Task: estimate the DFT (PBE) result for a sheet of Sn2Ge2S4Te3Se.
Answer: alloy formation energy referenced to the corresponding SnGeS2Se2 and SnGeS2Te2 sheets 2.369 meV per atom

Task: estimate the DFT (PBEsol) result for a two-dimensional structure of Ge2S4Se3Sn2Te (remark: doubtful: it includes the strain energy of another functional's geometry).
Answer: alloy formation energy referenced to the corresponding SnGeS2Se2 and SnGeS2Te2 sheets -2.992 meV per atom